Calculated properties

Pb<sub>2</sub>SSe (10-17) (R-3m) by r2SCAN+rVV10 → surface energy 0.46 J/m²
germanium diarsenide (001) (P-42<sub>1</sub>m) by DFT (r2SCAN) → surface energy 0.08 J/m²
intermetallic Mo<sub>5</sub>Ir<sub>3</sub> (001) (Amm2) by DFT (r2SCAN) → surface energy 2.40 J/m²
LaSm<sub>2</sub>Th<sub>4</sub>N<sub>7</sub> (lanthanum samarium thorium nitride) (P6<sub>3</sub>/mmc), (0001) surface by DFT (r2SCAN) → surface energy 1.21 J/m²
GeSi8As7 (P2/m), (102) surface by DFT (r2SCAN) (remark: may be polar) → surface energy 0.29 J/m²
ditantalum nitride (201) (P4<sub>2</sub>/mnm) by DFT (r2SCAN) → surface energy 2.61 J/m²
tungsten sulfoselenide (10-14) (P-6m2) by r2SCAN+rVV10 (remark: may be polar) → surface energy 1.25 J/m²
Zr2O (Pnnm), (111) surface by DFT (r2SCAN) → surface energy 1.70 J/m²
InSeSn<sub>2</sub>Te<sub>2</sub> (121) (Imm2) by DFT (r2SCAN) (remark: perhaps lowered by a distortion) → surface energy 0.15 J/m²
As<sub>2</sub>MoTe<sub>2</sub> (10-17) (P6<sub>3</sub>/mmc) by r2SCAN+rVV10 (remark: may be polar) → surface energy 0.71 J/m²
AlB2-type zirconium diboride (10-12) by DFT (r2SCAN) → surface energy 3.54 J/m²
KBaBiUO7 (Imma), (100) surface by DFT (r2SCAN) → surface energy 0.96 J/m²
hydrogen bromide (120) (Pnma) by r2SCAN+D4 → surface energy 0.10 J/m²
Ta3Re (P4/mmm), (102) surface by DFT (r2SCAN) → surface energy 2.98 J/m²
TlSbSeS (P-1), (010) surface by r2SCAN+rVV10 → surface energy 0.23 J/m²
MgIn<sub>4</sub>Se<sub>7</sub> (magnesium indium selenide) (C2), (001) surface by DFT (r2SCAN) → surface energy 0.45 J/m²
HgGa2SiP4 (I-42m), (103) surface by DFT (r2SCAN) → surface energy 0.87 J/m²
Ca<sub>3</sub>Ag<sub>4</sub>I<sub>10</sub> (calcium silver iodide) (P-1), (213) surface by DFT (r2SCAN) (remark: perhaps lowered by a distortion) → surface energy 0.15 J/m²
HfZrN<sub>2</sub> (hafnium zirconium nitride) (P6<sub>3</sub>/mmc), (20-21) surface by DFT (r2SCAN) → surface energy 2.26 J/m²
Mg(OH)Br (P-3m1), (01-11) surface by r2SCAN+rVV10 → surface energy 0.22 J/m²
Ti<sub>3</sub>GaC (titanium gallium carbide) (Pm-3m), (100) surface by DFT (r2SCAN) → surface energy 1.97 J/m²
Mg4Cu20CdZn15 (R-3m), (0001) surface by DFT (r2SCAN) → surface energy 1.41 J/m²
Mg5Zr2Sb4 (P-4m2), (001) surface by DFT (PBEsol) → surface energy 0.58 J/m²
Cu3Au-type Pd<sub>3</sub>Sn (221) by DFT (r2SCAN) → surface energy 1.42 J/m²
As<sub>2</sub>Ba<sub>2</sub>BrLa (01-12) (P-3m1) by DFT (r2SCAN) → surface energy 0.40 J/m²
Ag2MgSnTe4 (I-4), (103) surface by r2SCAN+rVV10 → surface energy 0.46 J/m²
(311) orthorhombic Co7ZnB4 surface (Amm2) by DFT (r2SCAN) → surface energy 2.37 J/m²
intermetallic V<sub>6</sub>MnFe<sub>3</sub> (0001) (R-3m) by DFT (r2SCAN) → surface energy 2.67 J/m²
B<sub>2</sub>GeO<sub>6</sub>Sr (10-14) (R-3) by DFT (r2SCAN) → surface energy 0.71 J/m²
C<sub>4</sub>Cr<sub>5</sub>N (001) (Amm2), spin polarisation off by DFT (r2SCAN) → surface energy 3.65 J/m²
intermetallic Zr<sub>3</sub>CuAu<sub>5</sub> (110) (I4mm) by DFT (r2SCAN) → surface energy 1.24 J/m²
Cs3TlSiTe4 (P-43n), (110) surface by r2SCAN+rVV10 → surface energy 0.35 J/m²